Compound	Symmetry	Case	Theory	Remark	Result
Ba2AuInO4	P4/mmm, No. 123	Co substitutional on Au, 1 out of 4	r²SCAN	-	total spin moment per cell 2 Bohr magnetons; highest spin magnetic moment among all atomic sites 1.803 Bohr magnetons
Sr3CaS4	Cmmm	P substituting for S (next to 1 Ca and 5 Sr), 1 in 16	LDA	-	total spin moment per cell 1 Bohr magnetons; highest spin magnetic moment among all atomic sites 0.670 Bohr magnetons
gittinsite (CaZrSi2O7)	-	B substitutional on Si, 1 out of 6	r²SCAN	-	total spin moment per cell 1 Bohr magnetons; highest spin magnetic moment among all atomic sites 0.627 Bohr magnetons
CoAu2AgIn	P3m1, No. 156	Ru substitutional on Co, 1 out of 6	PBEsol	doubtful	total spin moment per cell 6.715 Bohr magnetons
scheelite-type SrMoO4	I41/a	Hf substituting for Sr, 1 in 4	MS2	-	total spin moment per cell 2 Bohr magnetons; highest spin magnetic moment among all atomic sites 0.675 Bohr magnetons
SbPbF7	P-1, No. 2	In substitutional on Pb, 1 out of 4	mBEEF	-	total spin moment per cell 1 Bohr magnetons; highest spin magnetic moment among all atomic sites 0.561 Bohr magnetons
cubic potassium bismuthide	Fm-3m, No. 225	Si substitutional on Bi, 1 out of 8	r²SCAN	-	total spin moment per cell 1 Bohr magnetons
LuScS2Br2	-	neutral vacancy on the Lu sublattice in a sheet, calculated in a cell of 36 atoms	HISS	doubtful	total spin moment per cell 3 Bohr magnetons
InAl5P6	C222, No. 21	neutral vacancy on the P sublattice (next to 3 Al and 1 In), calculated in a cell of 24 atoms	SOGGA11-X	doubtful	total spin moment per cell 0.250 Bohr magnetons; highest spin magnetic moment among all atomic sites 0.020 Bohr magnetons
SrBi2O6	P-31m	neutral Bi vacancy, 27-atom cell	WC	-	total spin moment per cell 3 Bohr magnetons; highest spin magnetic moment among all atomic sites 0.534 Bohr magnetons
GaS	R-3m	Ti substituting for Ga, 25% Ti	PBE0	doubtful	total spin moment per cell 0.125 Bohr magnetons; highest spin magnetic moment among all atomic sites 0.064 Bohr magnetons
Mg3Hg2ZnTe6	P3m1, No. 156	As substitutional on Te (next to 4 Hg), 1 out of 18	vdW-DF2	doubtful	total spin moment per cell 0.333 Bohr magnetons; highest spin magnetic moment among all atomic sites 0.058 Bohr magnetons
ordered Mg0.25Zn0.75O	Pmc21, No. 26	N substitutional on O (site 1 of 4), with 6.25% nitrogen	r²SCAN	-	total spin moment per cell 1.001 Bohr magnetons; highest spin magnetic moment among all atomic sites 0.536 Bohr magnetons
Cu2ZnSnO4	Pmm2, No. 25	In substitutional on Cu (site 1 of 2), 1 out of 8	LDA	-	total spin moment per cell 0.000 Bohr magnetons; highest spin magnetic moment among all atomic sites 0.000 Bohr magnetons
M'-lutetium tantalate	P2/c, No. 13	Hf substitutional on Lu, 1 out of 4	GAM	-	total spin moment per cell 0.999 Bohr magnetons; highest spin magnetic moment among all atomic sites 0.642 Bohr magnetons
Hf2WTiO8	C2, No. 5	neutral vacancy on the Hf sublattice, calculated in a cell of 36 atoms	HSE06	doubtful	total spin moment per cell 0.000 Bohr magnetons; highest spin magnetic moment among all atomic sites 0.763 Bohr magnetons
Cr4SnSe8	R-3m, No. 166	neutral vacancy on the Se sublattice (site 2 of 2), calculated in a cell of 26 atoms	PBEsol	-	total spin moment per cell 22.16 Bohr magnetons; highest spin magnetic moment among all atomic sites 2.929 Bohr magnetons
KMg4Sb3	P4/mmm, No. 123	Cu substitutional on Mg, 1 out of 16	r²SCAN	doubtful	total spin moment per cell 0.248 Bohr magnetons; highest spin magnetic moment among all atomic sites 0.044 Bohr magnetons
2H-tantalum disulfide	-	Gd substitutional on Ta, with 12.5% gadolinium	HSE06+D3(BJ)	-	total spin moment per cell 9 Bohr magnetons; highest spin magnetic moment among all atomic sites 6.871 Bohr magnetons
6H hexagonal perovskite Ba3SrTa2O9	-	neutral vacancy on the Ba sublattice (12-fold site), calculated in a cell of 30 atoms	r²SCAN	doubtful: the moment doesn't fit the electron count, so bands are partly filled on this k-mesh	total spin moment per cell 1.751 Bohr magnetons; highest spin magnetic moment among all atomic sites 0.455 Bohr magnetons
ordered YSc0.5In0.5N2	Pmm2, No. 25	Cd substitutional on In, 1 out of 4	r²SCAN+D3(BJ)-ATM	doubtful: the moment doesn't fit the electron count, so bands are partly filled on this k-mesh	total spin moment per cell 0.639 Bohr magnetons; highest spin magnetic moment among all atomic sites 0.114 Bohr magnetons
BaRhBiO6	P312, No. 149	neutral Bi self-interstitial, calculated in a cell of 27 atoms	r²SCAN+rVV10	-	total spin moment per cell 1 Bohr magnetons; highest spin magnetic moment among all atomic sites 0.202 Bohr magnetons
Ba5V5O14	P-3m1	Cr substituting for V (site 2 of 3), 1 in 5	HSE06	doubtful	total spin moment per cell 5.958 Bohr magnetons; highest spin magnetic moment among all atomic sites 2.830 Bohr magnetons
ordered NaBr0.2I0.8	I4/mmm, No. 139	Te substitutional on I (site 2 of 2), 1 out of 12	PBEsol	-	total spin moment per cell 1 Bohr magnetons; highest spin magnetic moment among all atomic sites 0.560 Bohr magnetons
L12 Pd3Sn	-	Cr substitutional on Sn, 1 out of 8	r²SCAN	doubtful: the moment doesn't fit the electron count, so bands are partly filled on this k-mesh	total spin moment per cell 3.342 Bohr magnetons; highest spin magnetic moment among all atomic sites 3.572 Bohr magnetons
La3SbO3	C2/m, No. 12	Ge substitutional on Sb, with 25% germanium	LC-ωPBE	doubtful: a missing or small moment may come from starting with too little spin, or none	total spin moment per cell 0.000 Bohr magnetons; highest spin magnetic moment among all atomic sites 0.000 Bohr magnetons
strontium tungstate	C2/c, No. 15	Rh substitutional on W, 1 out of 4	optB88-vdW	-	total spin moment per cell 1 Bohr magnetons; highest spin magnetic moment among all atomic sites 0.402 Bohr magnetons
SrMg2H6	P4/mmm, No. 123	Au substitutional on Mg, 1 out of 8	LDA	doubtful: the moment doesn't fit the electron count, so bands are partly filled on this k-mesh	total spin moment per cell 0.776 Bohr magnetons; highest spin magnetic moment among all atomic sites 0.184 Bohr magnetons
In2Ga4P3Sb3	P3m1, No. 156	neutral vacancy on the P sublattice (next to 1 Ga and 3 In), calculated in a cell of 48 atoms	HISS	doubtful	total spin moment per cell 0.000 Bohr magnetons; highest spin magnetic moment among all atomic sites 0.022 Bohr magnetons
Cd7Se5Te2	R3m	In substituting for Cd (site 7 of 7), 1 in 21	r²SCAN	doubtful: the moment doesn't fit the electron count, so bands are partly filled on this k-mesh	total spin moment per cell 0.556 Bohr magnetons; highest spin magnetic moment among all atomic sites 0.122 Bohr magnetons
clinopyroxene cobalt metagermanate	-	Al substitutional on Ge, 1 out of 8	PBEsol	doubtful: the cell isn't fully relaxed	total spin moment per cell 25 Bohr magnetons; highest spin magnetic moment among all atomic sites 2.621 Bohr magnetons
hexagonal La2O3	P-3m1	Si substituting for O (6-fold site), 11.1% Si	PBEsol	-	total spin moment per cell 2 Bohr magnetons